DFT results

| Compound | Space group | Theory | Remark | ΔEf [eV/atom] |
|---|---|---|---|---|
| CsCl-type PdMg | Pm-3m, No. 221 | MACE-MPA-0 (machine-learned potential) | - | -0.7 |
| EuB2S4 | P21/c, No. 14 | PBE+U | - | -1.2 |
| WTaSSe3 | P3m1, No. 156 | r²SCAN+D3(BJ) | - | -0.8 |
| CsAuO2 | P63/mmc, No. 194 | WC | doubtful: it includes the strain energy of another functional's geometry | -0.4 |